{"compound": "gaseous ScH(iPr)2", "system": "name: hydridodiisopropylscandium", "method": "ωB97X-D3(BJ)", "central atom–ligand distance d(Sc–H) [Å]": 1.865, "central atom–ligand distance d(Sc–C) [Å]": 2.131, "θ_C-Sc-C [°]": 122, "C-Sc-H bond angle [°]": 119}
{"compound": "gas-phase ligand exchange Sc(Me-amd)3 + BH3 → ScH(Me-amd)2 + BH2N(C(CH3)(NCH3))(CH3)", "system": "Me-amd: N,N'-dimethylacetamidinate", "method": "ωB97X-D3(BJ)", "length of the newly formed Sc–H bond in the first product [Å]": 1.84, "Mayer bond order (MBO) of the newly formed Sc–H bond in the first product": 0.91, "Hirshfeld atomic charge of scandium in product 1 [e]": 0.51, "interatomic distance R(B-N) of the newly created bond in the second product [Å]": 1.60, "Mayer bond order of the new B-N bond in the second product": 1.62, "Hirshfeld charge of the boron atom in the second product [e]": 0.03}